Simulation summary

Crystal & System & Method & Remark & Result \\
\hline
In-Ga-O in the amorphous phase (In:Ga at. ratio 1:2) & Ga atom (neighbours O at 1.79, 1.86, 1.86 and 1.89 Å; nearest metal Ga at 3.10 Å; 3.91 Å from the defect) at an O vacancy (charge +1; the missing O was bonded to 3 Ga; nearest metals Ga at 1.6 Å, Ga at 1.9 Å, Ga at 2.2 Å, In at 3.2 Å and Ga at 3.7 Å) & LAK on r2SCAN geometries & a learned potential made the glass; this form is never the stable one in HSE06 & site-projected s spin magnetisation (PAW sphere) 0.004 electrons; p spin population ρ$_{p}$ inside the atom's PAW sphere 0.004 electrons; spin-up minus spin-down d occupation in the atom's PAW sphere 0.001 electrons \\
Ga-Zn-O in the amorphous phase (Ga:Zn at. ratio 5:1) & Ga atom (neighbours O at 1.89, 1.89, 1.91 and 1.93 Å; nearest metal Ga at 3.03 Å; 4.75 Å from the defect) at an O vacancy (charge +1; the missing O was bonded to 2 Ga and 1 Zn; nearest metals Ga at 1.7 Å, Ga at 2.5 Å, Zn at 2.8 Å, Ga at 3.4 Å and Ga at 3.6 Å) & LAK on r2SCAN geometries & a learned potential made the glass; it may ionize in a larger cell; this form is never the stable one in HSE06 & site-projected s spin magnetisation (PAW sphere) 0.035 electrons; p spin population ρ$_{p}$ inside the atom's PAW sphere 0.028 electrons; spin-up minus spin-down d occupation in the atom's PAW sphere 0.012 electrons \\
low-density non-crystalline InGaZnO$_{4}$ (mass density 5.24 g/cm³) & O atom (neighbours Ga at 1.82 Å (which has 3 O), Zn at 2.05 Å (4 O), Zn at 2.15 Å (4 O), In at 2.53 Å (5 O); 2.06 Å from the defect) at an O vacancy (charge +1; the missing O was bonded to 2 Ga and 1 Zn; nearest metals Ga at 1.6 Å, Ga at 1.8 Å, Zn at 2.0 Å, Zn at 3.1 Å and Ga at 3.7 Å) & r²SCAN & a learned potential made the glass; this form is never the stable one in HSE06 & site-projected s spin magnetisation (PAW sphere) 0.004 electrons; p spin population ρ$_{p}$ inside the atom's PAW sphere 0.082 electrons \\
amorphous Ga2O3 & O atom (neighbours Ga at 1.87 Å (which has 4 O), Ga at 1.92 Å (4 O), Ga at 2.07 Å (5 O); 2.29 Å from the defect) at an O vacancy (charge +1; the missing O was bonded to 3 Ga; nearest metals Ga at 1.7 Å, Ga at 2.0 Å, Ga at 2.3 Å, Ga at 3.1 Å and Ga at 3.2 Å) & r²SCAN & a learned potential made the glass; this form is never the stable one in HSE06 & site-projected s spin magnetisation (PAW sphere) 0.008 electrons; p spin population ρ$_{p}$ inside the atom's PAW sphere 0.034 electrons \\
amorphous In-Ga-Zn oxide (In:Ga:Zn = 1:4:1) & O atom (neighbours Ga at 1.87 Å (which has 5 O), Ga at 1.93 Å (4 O), In at 2.15 Å (6 O); 2.85 Å from the defect) at an O vacancy (charge +1; the missing O was bonded to 1 In, 2 Ga and 1 Zn; nearest metals Ga at 1.8 Å, In at 2.3 Å, Zn at 2.7 Å, Ga at 2.8 Å and Zn at 3.2 Å) & LAK on r2SCAN geometries & a learned potential made the glass; this form is never the stable one in HSE06 & site-projected s spin magnetisation (PAW sphere) 0.008 electrons; p spin population ρ$_{p}$ inside the atom's PAW sphere 0.045 electrons \\
Ga-Zn-O in the amorphous phase (Ga:Zn at. ratio 1:1) & Ga atom (neighbours O at 1.83, 1.83, 1.85 and 1.85 Å; nearest metal Ga at 3.04 Å; 4.7 Å from the defect) at an O vacancy holding one H (charge 0; as H on metal; the missing O was bonded to 2 Ga and 1 Zn; nearest metals Ga at 1.6 Å, Ga at 2.0 Å, Zn at 2.2 Å, Ga at 3.3 Å and Ga at 3.5 Å) & r²SCAN & a learned potential made the glass; it may ionize in a larger cell; this form is never the stable one in HSE06 & site-projected s spin magnetisation (PAW sphere) 0.005 electrons; p spin population ρ$_{p}$ inside the atom's PAW sphere 0.002 electrons; spin-up minus spin-down d occupation in the atom's PAW sphere 0.001 electrons \\
amorphous indium gallium zinc oxide with an atomic ratio of In:Ga:Zn = 4:1:1 & O atom (neighbours Ga at 1.87 Å (which has 3 O), Zn at 2.00 Å (4 O), Ga at 2.03 Å (5 O), In at 2.25 Å (5 O); 2.85 Å from the defect) at an O vacancy (charge +1; the missing O was bonded to 1 In, 1 Ga and 2 Zn; nearest metals Ga at 1.8 Å, In at 2.3 Å, Zn at 2.3 Å, Zn at 2.5 Å and Zn at 3.4 Å) & LAK on r2SCAN geometries & a learned potential made the glass; it may ionize in a larger cell; this form is never the stable one in HSE06 & site-projected s spin magnetisation (PAW sphere) 0.005 electrons; p spin population ρ$_{p}$ inside the atom's PAW sphere 0.050 electrons \\
amorphous indium gallium zinc oxide with an atomic ratio of In:Ga:Zn = 1:3:2 & O atom (neighbours Ga at 1.84 Å (which has 4 O), Ga at 1.84 Å (3 O), Ga at 2.03 Å (5 O); 3.23 Å from the defect) at an O vacancy holding one H (charge 0; as H on metal; the missing O was bonded to 2 Ga and 1 Zn; nearest metals Ga at 1.6 Å, Ga at 1.9 Å, Zn at 2.2 Å, Ga at 3.2 Å and Ga at 3.3 Å) & LAK on r2SCAN geometries & a learned potential made the glass; this form is never the stable one in HSE06 & site-projected s spin magnetisation (PAW sphere) 0.006 electrons; p spin population ρ$_{p}$ inside the atom's PAW sphere 0.047 electrons \\